Computed values

BN (F-43m), complex of a beryllium-on-boron substitution and a vacant nitrogen site, charge +1, spin 1/2, about C3v symmetry, nucleus: B with 4 N at 1.55 to 1.57 Å, 2.57 Å from the atom with the most spin, mean of 3 alike, the higher in isotropic coupling's size of 2 such
functional: PBEsol on HSE06 geometries
isotropic ¹¹B hyperfine coupling constant: 3.22 MHz
axial part b of the boron-11 hyperfine tensor (where A∥ = a + 2b): 0.68 MHz
net spin within the atom's Voronoi cell: 0.004 electrons